Simulation summary

| compound | symmetry | system | method | remark | strain normal to the (0001) plane [%] |
|---|---|---|---|---|---|
| Ag<sub>7</sub>Cu | #166 | (0001) biaxial strain, ε = -2% | r²SCAN | - | 1.839 |
| ordered In<sub>0.5</sub>Ga<sub>0.5</sub>P | #156 | (0001) biaxial strain, ε = -4.5% | r²SCAN | - | 2.095 |
| Co<sub>5</sub>Al | #189 | (0001) biaxial strain, ε = +2% | PBEsol | - | -1.187 |
| Hf2CS MAX phase | P63/mmc | -2% biaxial strain in the (0001) plane | r²SCAN | - | 1.311 |
| BiSnPS<sub>6</sub> | #146 | (0001) biaxial strain, ε = -1.5% | r2SCAN+D3(BJ) | - | 2.002 |
| HfTiS2Se2 | P-3m1 | +1% biaxial strain in the (0001) plane | r2SCAN+D3(BJ) | - | -0.495 |
| TiRuBr<sub>6</sub> | #162 | (0001) biaxial strain, ε = -0.5% | r2SCAN+rVV10 | - | 0.121 |
| Li2HCl | R-3m | +2% biaxial strain in the (0001) plane | PBEsol | - | -0.802 |
| D019 WCo<sub>3</sub> | #194 | (0001) biaxial strain, ε = -1.2% | PBEsol | - | 0.706 |
| Sn<sub>3</sub>S<sub>3</sub>Se<sub>2</sub>Te | #156 | (0001) biaxial strain, ε = -0.8% | r2SCAN+D3(BJ) | - | 0.653 |
| Au5Sn | R32 | -3% biaxial strain in the (0001) plane | r²SCAN | - | 4.134 |
| Mg<sub>4</sub>Rh<sub>2</sub>PtAu | #166 | (0001) biaxial strain, ε = +0.5% | r²SCAN | - | -0.274 |
| NiPt<sub>3</sub>O<sub>8</sub> | #164 | (0001) biaxial strain, ε = +2.25% | r2SCAN+rVV10 | - | -2.898 |
| CsRb<sub>2</sub>Ag<sub>3</sub>As<sub>2</sub> | #166 | (0001) biaxial strain, ε = -4.5% | HSE06 | - | 3.902 |
| MgPb<sub>3</sub>Sn<sub>2</sub>S<sub>6</sub> | #156 | (0001) biaxial strain, ε = -1% | r²SCAN | - | 0.945 |
| Sr<sub>3</sub>MgFe<sub>2</sub>O<sub>9</sub> | #164 | (0001) biaxial strain, ε = -3% | r²SCAN | - | 1.932 |
| As<sub>2</sub>S<sub>2</sub>Se | #160 | (0001) biaxial strain, ε = +0.5% | HSE06+D3 | - | -0.401 |
| ordered CrS<sub>1.5</sub>Se<sub>0.5</sub> | #156 | (0001) biaxial strain, ε = -0.5% | r2SCAN+D3(BJ) | - | 0.355 |
| Pd3TeSSe4 | P3m1 | +1% biaxial strain in the (0001) plane | r2SCAN+D3(BJ) | - | -1.249 |
| Sc<sub>3</sub>Y<sub>2</sub>Ga<sub>2</sub>N<sub>7</sub> | #160 | (0001) biaxial strain, ε = -2.4% | r²SCAN | - | 1.134 |
| TaV<sub>2</sub>MoO<sub>6</sub> | #146 | (0001) biaxial strain, ε = +1.6% | r²SCAN | - | -1.839 |
| Mg<sub>2</sub>AlBiO<sub>6</sub> | #146 | (0001) biaxial strain, ε = -0.8% | HSE06 | - | 0.558 |
| TiTa<sub>5</sub>Ge<sub>3</sub> | #146 | (0001) biaxial strain, ε = +1.6% | r²SCAN | - | -1.779 |
| AlB2-type CrB<sub>2</sub> | - | (0001) biaxial strain, ε = -1.5% | PBEsol | doubtful | 2.004 |
| InGa6N4As3 | R3m | +0.5% biaxial strain in the (0001) plane | r²SCAN | - | -0.246 |
| La<sub>2</sub>Cu<sub>2</sub>PbSn | #187 | (0001) biaxial strain, ε = +0.8% | r²SCAN | - | -0.800 |
| Zr<sub>4</sub>NiGaN<sub>2</sub> | #187 | (0001) biaxial strain, ε = -0.75% | r²SCAN | - | 0.787 |
| Pd<sub>3</sub>Co | #194 | (0001) biaxial strain, ε = +1.5% | PBEsol | - | -1.306 |
| Ge<sub>3</sub>S<sub>2</sub>Te<sub>4</sub> | #156 | (0001) biaxial strain, ε = -1% | r2SCAN+rVV10 | - | 0.740 |
| Ir<sub>3</sub>Si<sub>2</sub> | #164 | (0001) biaxial strain, ε = +1% | r²SCAN | - | -1.338 |
| Hf<sub>2</sub>CAs | #194 | (0001) biaxial strain, ε = -1% | r²SCAN | - | 0.680 |
| Pt2Ni3Pb4 | P3m1 | -2.25% biaxial strain in the (0001) plane | r²SCAN | - | 1.767 |